DFT results

Task: estimate the PET-OMat-S (machine-learned potential) result for AlGa2P3 in Cmc21.
Answer: average volume per atom 21 Å³ per atom

Task: estimate the PBEsol result for KFrCl2 in R-3m.
Answer: average volume per atom 37 Å³ per atom

Task: estimate the MS2 result for GaY3O in Pm-3m.
Answer: enthalpy of formation -1.5 eV/atom

Q: What does r²SCAN give for In2SbSe in P4/mmm (on the lattice of In2SbTe)?
A: The wavenumber of the lowest-lying optical phonon at the Brillouin zone centre (negative if imaginary) is -52.85 1/cm.

Task: estimate the RPA@r2SCAN result for ZrSnO4 in I-4m2.
Answer: enthalpy of formation -2.7 eV/atom

Task: estimate the r²SCAN result for Ta2Se3 in P21/m (-1% biaxial strain in the (010) plane).
Answer: wavenumber of the lowest-lying optical phonon at the Brillouin zone centre (negative if imaginary) 70.85 1/cm

Task: estimate the HISS+SOC result for Ir3Zn in I4/mmm.
Answer: average volume per atom 14 Å³ per atom

Q: What does PBEsol give for Zn4Pd3NiAs4 in P-43m?
A: The bulk modulus B0 is 121 GPa.

Task: estimate the PBEsol result for In3N2P in P3m1 (remark: without LO-TO splitting).
Answer: highest-frequency Γ mode without LO–TO splitting 532 1/cm

Q: What does HSE06@PBE give for Rb2HgO2 in I4/mmm (-3% biaxial strain in the (110) plane)?
A: The calculated bandgap is 3.6 eV.

Q: What does PBEsol give for In4NP2As in R3m (at 6 GPa)?
A: The wavenumber of the lowest-lying optical phonon at the Brillouin zone centre (negative if imaginary) is 27.46 1/cm.

Q: What does r²SCAN give for GaYO2Se in P4mm?
A: The mean high-frequency relative permittivity is 5.042 and the n_avg (long-wavelength limit, mean over directions) is 2.245.

Task: estimate the HISS result for VFe4AlSi2 in R-3m (-0.75% biaxial strain in the (10-10) plane).
Answer: average volume per atom 10 Å³ per atom

Task: estimate the PBEsol result for RhPtW in I4mm.
Answer: calculated bandgap 0.0 eV

Task: estimate the rMS-RPBEl result for ScLuIn6O2 in Fm-3m (on the lattice of Y6LuScO2).
Answer: calculated bandgap 0.0 eV

Task: estimate the PET-MAD-S 1.6 (machine-learned potential) result for Pb3CdS2Se2 in R3m (remark: without LO-TO splitting).
Answer: highest-frequency Γ mode without LO–TO splitting 240 1/cm